HSE06 gives a random alloy of AgIn0.1Ga0.9Te2 [I-42d] a computed energy band gap of 1.21 eV. HSE06 predicts that a chemically disordered alloy of Sr<sub>0.75</sub>Ca<sub>0.25</sub>WO<sub>4</sub> [No. 88] has a computed energy band gap of 5.97 eV. HSE06 gives a chemically disordered alloy of LaLu<sub>0.625</sub>Sc<sub>0.375</sub>O<sub>3</sub> [No. 62] a computed energy band gap of 6.00 eV. HSE06 predicts that a chemically disordered alloy of BiFe<sub>0.375</sub>Al<sub>0.625</sub>O<sub>3</sub> [No. 161] has a computed energy band gap of 3.45 eV. HSE06 predicts that a chemically disordered alloy of ZnSn<sub>0.125</sub>Ge<sub>0.875</sub>P<sub>2</sub> [No. 122] has a computed energy band gap of 1.88 eV. r2SCAN gives K3Cu2F7 [I4/mmm] a computed energy band gap of 0.00 eV. HSE06 predicts that a random alloy of GdV0.375Ti0.625O3 [Pnma] has a computed energy band gap of 0.92 eV. r2SCAN gives LaB3O6 [C2/c] a computed energy band gap of 5.43 eV.